{"formula": "Sr2HfTiO6", "sg": "No. 12", "xc": "r2SCAN meta-GGA", "cell parameter a [Å]": 9.774, "unit-cell parameter b [Å]": 5.653, "lattice constant c [Å]": 5.679}